r2SCAN predicts that Pd5InSi in P4/mmm has a mean Bader charge (Pd) of -0.36 e, a mean Bader charge (In) of 0.83 e and a mean Bader charge (Si) of 0.98 e.
r2SCAN predicts that MgPt6Al in P4/mmm has a mean Bader charge (Mg) of 1.66 e, a mean Bader charge (Pt) of -0.64 e and a mean Bader charge (Al) of 2.18 e.
r2SCAN predicts that VPd2Pt8 in C2/m has a mean Bader charge (V) of 1.48 e, a mean Bader charge (Pd) of 0.11 e and a mean Bader charge (Pt) of -0.21 e.
r2SCAN predicts that CaAgGa6 in P4/mmm has a mean Bader charge (Ca) of 1.42 e, a mean Bader charge (Ag) of -0.57 e and a mean Bader charge (Ga) of -0.14 e.